Simulation summary

CrNi14Ga in P4/mmm, no. 123; PBEsol+DMFT; largest long-lived d-shell local moment in the paramagnetic state 2.354 μB; largest instantaneous d-shell magnetic moment 3.020 μB
Mo2IrNiGe2 in P-4m2; PBEsol+DMFT; largest long-lived d-shell local moment in the paramagnetic state 0.382 μB; largest instantaneous d-shell magnetic moment 1.819 μB; quasi-particle mass in units of the bare band mass 1.291
HfVGe in Fmmm, no. 69; PBEsol+DMFT; largest long-lived d-shell local moment in the paramagnetic state 0.225 μB; largest instantaneous d-shell magnetic moment 1.859 μB; quasi-particle mass in units of the bare band mass 1.220
tetragonal Nb4N3; PBEsol+DMFT; largest long-lived d-shell local moment in the paramagnetic state 0.078 μB; largest instantaneous d-shell magnetic moment 1.635 μB
Zr2MoO6 in C2/m, no. 12; PBEsol+DMFT; largest long-lived d-shell local moment in the paramagnetic state 1.743 μB; largest instantaneous d-shell magnetic moment 2.164 μB
L12 Mn3Sb, (111) surface, 4.3 Å thick film; PBEsol+DMFT; largest long-lived d-shell local moment in the paramagnetic state 3.528 μB; largest instantaneous d-shell magnetic moment 3.671 μB
gamma-trititanium pentaoxide in C2/c, no. 15, Al on the O site (Al_O) (site 1 of 3), 1-in-20 replacement; PBEsol+DMFT; largest long-lived d-shell local moment in the paramagnetic state 0.658 μB; largest instantaneous d-shell magnetic moment 1.575 μB
clinopyroxene manganese metagermanate, (001) surface, 5.2 Å thick film; PBEsol+DMFT (remark: not the ground state); largest long-lived d-shell local moment in the paramagnetic state 4.854 μB; largest instantaneous d-shell magnetic moment 4.869 μB
CdI2-type nickel(IV) oxide; PBEsol+DMFT; largest long-lived d-shell local moment in the paramagnetic state 0.000 μB; largest instantaneous d-shell magnetic moment 1.196 μB
YRhAl5 in P4/mmm, no. 123, neutral Y-on-Al antisite (Y_Al) (11-fold site), 56-atom supercell; PBEsol+DMFT; largest long-lived d-shell local moment in the paramagnetic state 0.028 μB; largest instantaneous d-shell magnetic moment 1.121 μB
Ru2Co3Cu5 in P-6m2; PBEsol+DMFT; largest long-lived d-shell local moment in the paramagnetic state 0.519 μB; largest instantaneous d-shell magnetic moment 1.562 μB
TaMn5Al4 in P4/mmm, (110) surface, 8.4 Å film; PBEsol+DMFT; largest long-lived d-shell local moment in the paramagnetic state 2.846 μB; largest instantaneous d-shell magnetic moment 3.154 μB
NbMoO4 in I-4m2, no. 119, neutral vacancy on the O sublattice (V_O) (next to 1 Mo and 2 Nb), 30-atom supercell; PBEsol+DMFT; largest long-lived d-shell local moment in the paramagnetic state 0.190 μB; largest instantaneous d-shell magnetic moment 1.730 μB
PdCrO4 in I41md, no. 109; PBEsol+DMFT; largest long-lived d-shell local moment in the paramagnetic state 1.937 μB; largest instantaneous d-shell magnetic moment 2.364 μB
β-gallium monosulfide, Ru on the S site (Ru_S), 1-in-16 replacement; PBEsol+DMFT; largest long-lived d-shell local moment in the paramagnetic state 1.944 μB; largest instantaneous d-shell magnetic moment 2.190 μB
La2Ru2Cd in Immm, no. 71; PBEsol+DMFT; largest long-lived d-shell local moment in the paramagnetic state 0.182 μB; largest instantaneous d-shell magnetic moment 1.520 μB; quasi-particle mass in units of the bare band mass 1.196
Ti6Cr2C3N5 in P1, no. 1; PBEsol+DMFT; largest long-lived d-shell local moment in the paramagnetic state 1.532 μB; largest instantaneous d-shell magnetic moment 2.302 μB
FeMnCo2Ni8 in P-31m, no. 162; PBEsol+DMFT; largest long-lived d-shell local moment in the paramagnetic state 3.212 μB; largest instantaneous d-shell magnetic moment 3.459 μB
Fe3Te8 in R-3; PBEsol+DMFT; largest long-lived d-shell local moment in the paramagnetic state 1.062 μB; largest instantaneous d-shell magnetic moment 1.915 μB
Zr3Co2Ag in P4/mmm, no. 123; PBEsol+DMFT; largest long-lived d-shell local moment in the paramagnetic state 0.463 μB; largest instantaneous d-shell magnetic moment 1.490 μB; quasi-particle mass in units of the bare band mass 1.389
CrCuAl2 in P4/mmm, no. 123; PBEsol+DMFT; largest long-lived d-shell local moment in the paramagnetic state 1.764 μB; largest instantaneous d-shell magnetic moment 2.555 μB
TiPt2Se3Te3 in P3m1, Bi substituting for Te (site 3 of 3), 1 in 12; PBEsol+DMFT; largest long-lived d-shell local moment in the paramagnetic state 0.377 μB; largest instantaneous d-shell magnetic moment 1.491 μB
CoPd in P-3m1, (10-10) surface, 4.6 Å film; PBEsol+DMFT; largest long-lived d-shell local moment in the paramagnetic state 1.621 μB; largest instantaneous d-shell magnetic moment 1.899 μB; quasi-particle mass in units of the bare band mass 4.078
VCrIrSi in F-43m, no. 216, (110) surface, 4.1 Å thick film; PBEsol+DMFT; largest long-lived d-shell local moment in the paramagnetic state 2.060 μB; largest instantaneous d-shell magnetic moment 2.817 μB